Calculated properties

YRh/GaN(10-10) stack by r²SCAN -> interfacial energy 0.04 J/m2
ScIr2 on GaN(000-1) by r²SCAN -> interfacial energy 0.35 J/m2
BaSi6/SiGe(100) stack by r²SCAN -> interfacial energy 0.04 J/m2
Ca/diamond(100) stack by r²SCAN -> interfacial energy 3.60 J/m2
CoSi2/O-terminated diamond(110) stack by r²SCAN -> interfacial energy -1.38 J/m2
MgEr/SiGe(110) stack by r²SCAN -> interfacial energy -1.07 J/m2
ScGe/Ge(111) stack by r²SCAN -> interfacial energy 0.89 J/m2
MoIr/SiGe(100) stack by r²SCAN -> interfacial energy -0.02 J/m2
Y5Sn3/3C-SiC(110) stack by r²SCAN -> interfacial energy 1.86 J/m2
TaGe2 on BAs(110) by r²SCAN -> interfacial energy 1.47 J/m2
ScB2 on Ga2AsP(110) by r²SCAN -> interfacial energy 0.88 J/m2
LaRu2 on Si(001) by r²SCAN -> interfacial energy -0.97 J/m2